DFT results

PBEsol on r²SCAN+rVV10 geometries predicts that a slab model of the monoclinic Hf0.5Zr0.5O2 (-111) surface (P21/c, free-standing, 6 cation layers) (Hf and Zr in alternate planes, with 2 H2O taken up on each face, doped with 1 Ti for Hf per 44 Å² cell, dopants in the second cation layer at the face with the higher vacuum level before doping) (remark: the same calculation in r2SCAN+rVV10 missed its lab check) has a titanium segregation energy E_seg (zero at mid-film, negative = more stable) of -0.004 eV per Ti.